- Ag3Zn (No. 65), V_Ag^0 (next to 10 Ag and 2 Zn), 32-atom cell: DFT (PBE) mean outward relaxation of the nearest neighbours around the defect -0.043 Å, maximum displacement of a host atom from its unrelaxed position 0.057 Å
- Cu3Mg (11-20) (No. 166), 4.1 Å film: DFT (PBEsol) avg. NN distance r_NN 2.475 Å, z_max − z_min of the slab's atomic positions 3.337 Å, minimum atomic pair distance r_min 2.322 Å
- OPb (No. 31), two-dimensional (2D) nanosheet, 2 layers: DFT-LDA EA 2.99 eV
- cubic Laves phase Au2Pb, Bi_Pb, 1 in 8: DFT (PBEsol) (remark: doubtful) substitution energy -0.15 eV